{"compound": "W on Hf's site near the interface of monoclinic HfO2(001) on amorphous SiO2", "system": "1.1 Å into the monoclinic HfO2 from interface 2, at a site bonded to 7 O", "method": "HSE06 hybrid DFT", "remark": "one site in one model; this method missed its lab check; includes rebonding", "vertical level above valence band of monoclinic HfO2 (charge +2 to +1) [eV]": 4.40, "relaxation energy after the vertical transition (charge +2 to +1) [eV]": 1.30, "vertical level above valence band of monoclinic HfO2 (charge +1 to +2) [eV]": 1.88, "relaxation energy after the vertical transition (charge +1 to +2) [eV]": 1.22, "mass-weighted displacement ΔQ between the charge states (+2/+1) [amu^½ Å]": 8.0}
{"compound": "zinc(II) oxide", "system": "Ag(Zn)–Al(Zn), charge +1, spin 1/2, about C1 symmetry, nucleus: Zn with 4 O at 1.96 to 1.98 Å, 3.15 Å from the atom with the most spin", "method": "HSE06 hybrid DFT", "net spin on the atom (in its Voronoi cell) [electrons]": 0.008, "net s spin on the atom (in its PAW sphere) [electrons]": -0.002, "net d spin on the atom (in its PAW sphere) [electrons]": 0.009}
{"compound": "bare (100)-oriented copper surface", "system": "C atom (bonded to 2 H and C, and to Cu of the surface; one of 2 alike) of intact adsorbed C2H4, coverage 0.99 per nm²", "method": "PBEsol ΔSCF on r2SCAN+rVV10 geometries", "remark": "not checked against measurements", "core-level C 1s binding-energy shift (relative to C bonded to 2 H and C in gaseous C2H4, after adding the adsorbate-free surface's work function) [eV]": -2.15}
{"compound": "free-standing θ-Al2O3(010) slab (C2/m) with 10 cation layers", "system": "indexed on a 11.8 × 2.9 × 5.6 Å cell, bare", "method": "r2SCAN+rVV10", "remark": "not checked against measurements; the k-mesh can miss a band edge", "electron affinity (mean of both faces) [eV]": 3.57}
{"compound": "gallium(III) nitride", "system": "point defect Be(Ga), charge 0, spin 1/2, about C3v symmetry, nucleus: N with 4 Ga at 1.95 Å, 2.99 Å from the atom with the most spin, mean of 3 alike", "method": "r2SCAN on HSE06 geometries", "quadrupole coupling eQVzz/h of ¹⁴N [MHz]": 0.25, "net spin on the atom (in its Voronoi cell) [electrons]": 0.050}
{"compound": "hafnium zirconate", "space_group": "Pc, No. 7", "system": "La(Zr)–W(Hf), polar orthorhombic phase, Hf and Zr in alternate (001) planes, charge -2, spin 3/2, about C1 symmetry, nucleus: W with 6 O at 2.05 to 2.21 Å, part of the defect and with the most spin", "method": "PBEsol on HSE06 geometries", "remark": "transition-metal guests' couplings missed their lab check; the orbital term is left out, and may be large; the isotropic part lacks core polarization", "axial ¹⁸³W hyperfine coupling b (A∥ = a + 2b) [MHz]": -3.19}
{"compound": "substitutional N on the O site in amorphous Ga-Zn-O (Ga:Zn = 1:1)", "system": "charge -1, as a nitride ion, with N bonded to Ga at 1.83 Å, Ga at 1.83 Å, Zn at 1.88 Å", "method": "r2SCAN meta-GGA", "remark": "a learned potential made the glass", "highest harmonic wavenumber of the defect's atoms, with the host held [cm-1]": 776, "Bader charge of that N [e]": -1.63}
{"compound": "beta-gallia", "system": "Ti(Ga)–Zn(Ga), charge +1, spin 1/2, on the Ga site with 4 O at a mean 1.84 Å and the Ga site with 6 O at a mean 2.00 Å, about C1 symmetry, nucleus: Ga with 4 O at 1.81 to 1.91 Å, 1.91 Å from the atom with the most spin", "method": "PBEsol on HSE06 geometries", "quadrupole coupling eQVzz/h of ⁶⁹Ga [MHz]": 24.8, "net spin on the atom (in its Voronoi cell) [electrons]": -0.003}
{"compound": "amorphous phase of In-Ga-Zn-O with 2:3:1 cation stoichiometry", "system": "O atom (neighbours Ga at 1.88 Å (which has 5 O), Ga at 1.89 Å (4 O), Zn at 2.10 Å (4 O), Zn at 2.12 Å (6 O)), defect-free, quenched sample 1, 1 eV broadening, energy scale calibrated to ZnO's measured peak", "method": "r2SCAN with half a core hole", "remark": "not checked against measurements; a learned potential made the glass", "peak cross-section of the O K-edge absorption (1st of 4 peaks) [Mb]": 0.96, "peak cross-section of the O K-edge absorption (2nd of 4 peaks) [Mb]": 0.92, "peak cross-section of the O K-edge absorption (3rd of 4 peaks) [Mb]": 1.18, "peak cross-section of the O K-edge absorption (4th of 4 peaks) [Mb]": 0.51}
{"compound": "bare hexagonal La2O3(0001)", "system": "ordered monolayer of the sulfonic acid C18H38O3S (R-SO3H → RSO3* + H*, R = octadecyl, H* on a surface anion), 4.99 molecules per nm², 2 per cell", "method": "BEEF-vdW on rev-vdW-DF2 geometries", "remark": "not checked against measurements; includes a rearrangement of the surface", "reaction energy per molecule (from the uncoated surface and the gas, negative if favourable) [eV]": -1.72}
{"compound": "4H-carborundum", "system": "point defect Ta(Si), 4H polytype, charge -1, spin 1, on the quasi-cubic site of Si, about C3v symmetry, nucleus: Ta with 5 C at 2.07 to 2.77 Å, part of the defect and with the most spin", "method": "DD-PBE0 on HSE06 geometries", "remark": "transition-metal guests' couplings missed their lab check; much of the isotropic part may be the PAW potential's error; the PAW potential made test molecules' isotropic parts too large; the orbital term is left out, and may be large; the isotropic part lacks core polarization", "isotropic ¹⁸¹Ta hyperfine coupling a [MHz]": -223}
{"compound": "rutile titania", "system": "point defect Pt(Ti), charge +1, spin 1/2, about C1 symmetry, nucleus: Pt with 6 O at 1.90 to 1.99 Å, part of the defect, 1.9 Å from the atom with the most spin", "method": "PBEsol on HSE06 geometries", "net spin on the atom (in its Voronoi cell) [electrons]": 0.290}